Simulation summary

[r²SCAN+rVV10] hydroxylated α-quartz SiO2(0001) surface with a geminal silanol density of 9.7 OH/nm², etch step (*O)2Si(OH)2 + HF(g) + NH3(g) → (*O)2SiF(OH) + H2O(g) + NH3(g) (HF replacing OH, with NH3 as the proton's relay), A = 1.44 nm² per surface cell (remark: the saddle covers only a later part of the step; the saddle may be that of another motion): ZPVE correction to the activation barrier from the adsorbed state = -0.03 eV, ZPE correction to the transition-state energy (vs. separated reactants) = 0.20 eV